First-principles data

a-InGaZnO (In:Ga:Zn = 3:2:1), O atom (bonded to 1 In, 1 Ga and 1 Zn; 3.67 Å from the defect) at an O vacancy holding one H (charge +1; as H on metal; the missing O was bonded to 1 In, 1 Ga and 1 Zn; nearest metals Ga at 1.8 Å, Zn at 1.9 Å, In at 2.3 Å, Ga at 3.2 Å and Ga at 3.5 Å) | LAK on r²SCAN geometries (remark: such values missed their lab check; a learned potential made the glass) | quadrupole coupling C_Q of ¹⁷O 4.83 MHz